Computed values

With PBEsol+DMFT, we obtain for Ti substituting for Cd in Cu2CdSiS4 (space group Pmn21) (1 in 4) a largest long-lived d-shell local moment in the paramagnetic state of 1.920 μB and a largest unscreened (instantaneous) d-shell local moment of 2.104 μB.
Calculations on Au substituting for Ca in CaGe2O5 (space group Pbam) (1 in 4) with vdW-DF-cx yield a net spin magnetic moment per cell of 0.999 μB and a largest local spin magnetic moment μ_spin of 0.514 μB.
Calculations on Au2InPd (space group I-4m2) with PBEsol yield a C13 of 145.4 GPa, a C33 of 175.3 GPa, a C44 of 39.21 GPa, a Poisson's ratio ν_H in the Hill approximation of 0.417, a longitudinal acoustic velocity (polycrystalline average) of 3.577 km/s and a transverse wave speed c_T in a polycrystalline solid of 1.351 km/s.
Calculations on a neutral Se vacancy (VSe) in Ga2Na2O2SSe (space group Pm) (32-atom simulation cell, with respect to the elemental phases) with HSE06 yield a defect formation energy of 2.78 eV.